Simulation summary

Formula; Space group; System; experiment; Method; Remark; Result
nickel orthosilicate; Fd-3m, cubic; -; a = 8.02 Å (spinel, high-pressure form), density = 5.35 g/cm³ (spinel, 298 K, X-ray); r2SCAN meta-GGA; -; "a-axis length 8.042 Å; calculated density 5.349 g/cm³; mean nearest-neighbour (NN) spacing 1.772 Å; mean bond length at the Si site for 4-fold coordination 1.657 Å"
CrIr; Cmmm, orthorhombic; (100) face, 5.7 Å film; -; r2SCAN meta-GGA; doubtful; "mean nearest-neighbour (NN) spacing 2.504 Å; extent of the slab's atomic coordinates along the surface normal 5.385 Å; separation of the closest pair of atoms 2.400 Å"
Ti4Ir3; P-1, triclinic; neutral Ir vacancy (V_{Ir}) (site 3 of 3), 28-atom cell, Ti-rich; -; DFT (PBEsol); -; defect formation enthalpy ΔHf 0.5 eV
polonium; R-3m, rhombohedral; (10-10) face, 8.2 Å film; -; r2SCAN meta-GGA; -; electron affinity (EA) 4.3 eV
Bi2STeI2; Pm, monoclinic; -; -; DFT-LDA; -; effective mass of electrons 0.24 m₀
BaRuPtO6; P312, trigonal; -; -; MACE-MPA-0 (machine-learned potential); -; "C44 26.10 GPa; ν_VRH 0.341; polycrystalline P-wave velocity 4.526 km s⁻¹; polycrystalline shear wave velocity 2.225 km s⁻¹; Debye temperature derived from elastic moduli 296.0 K"
RbHg2InTe4; I222; -; -; DFT (PBEsol); -; cell volume per atom 37 Å³/atom
Y3Pd12In; P4/mmm; neutral Y vacancy (site 1 of 2), 32-atom cell; -; BEEF-vdW; -; electronic density of states near the Fermi level (within about 0.4 eV) 0.711 states/eV per atom
UHg2; P6/mmm, hexagonal; (10-10) face, 17.6 Å film; -; PBEsol+SOC; -; work function 4.6 eV
21R-silicon carbide; R3m, rhombohedral; Sn atom occupying a Si lattice site (Sn_{Si}) (site 1 of 7), 14.3% Sn; undoped SiC (21R, R3m): band gap = 2.86 eV (4.2 K, indirect, exciton gap (exciton binding energy not added)); GW (G0W0 from r²SCAN); -; "calculated largest gap near EF 1.326 eV; calculated highest occupied to lowest unoccupied eigenvalue gap 1.326 eV"
potassium tetrafluoronickelate(II); I4/mmm, tetragonal; (001) face, 19.4 Å film; -; r2SCAN meta-GGA; not the ground state; ionization potential 4.4 eV
FeBiO4; Cmmm; neutral Bi vacancy, 24-atom cell; -; PBEsol+DMFT; -; "largest screened d-shell local moment in the paramagnetic phase 3.845 μ_B; maximum instantaneous local moment of a d shell 3.974 μ_B"
AuInSn2; R3m; (11-20) surface, 8.7 Å film; -; PET-OMAD-S (machine-learned potential); -; specific surface energy 0.5 J m⁻²
HgCu2SbS4; Fmm2, orthorhombic; -; -; DFT-LDA; -; electronic density of states near the Fermi level (within about 0.4 eV) 0.325 states/eV per atom
Au2Ag3; Fdd2, orthorhombic; -; -; r2SCAN meta-GGA; -; "a-axis length 9.850 Å; b lattice parameter 14.06 Å; c 5.093 Å; calculated density 13.52 g/cm³; mean nearest-neighbour (NN) spacing 2.809 Å; separation of the closest pair of atoms 2.805 Å"
TaWSi4; C2/m, monoclinic; neutral Si vacancy (V_{Si}) (next to 5 Si, 2 Ta and 3 W), 36-atom cell, from the pure elements; -; r2SCAN meta-GGA; -; defect formation enthalpy ΔHf 2.9 eV